Calculated properties

We ran r2SCAN+rVV10 on a Ti atom (in C9H21O3Ti; bonded to 3 O, and to 2 O of the surface) of reacted Ti(OiPr)4 (split into C9H21O3Ti (on O and Zr) and C3H7O (on Zr)) on clean monoclinic ZrO₂(1̄11) slab (coverage = 0.56/nm2) (remark: other products may be lower) and found that its smallest bonded Ti–O distance is 1.79 Å, its d_max(Ti–O) is 1.96 Å, its minimum Ti–O bond distance to the substrate is 1.84 Å, its max. Ti-O bond length (adsorbate-substrate) is 2.12 Å and its z coordinate relative to the highest non-hydrogen atom of the slab without adsorbate is 1.0 Å.
When a Ti atom (bonded to 4 O) of intact adsorbed Ti(OiPr)4 on bare Mo(110) surface (coverage = 0.65/nm2) is calculated with r2SCAN+rVV10, the smallest bonded Ti–O distance is 1.82 Å, the d_max(Ti–O) is 2.02 Å and the z coordinate relative to the highest non-hydrogen atom of the slab without adsorbate is 2.5 Å.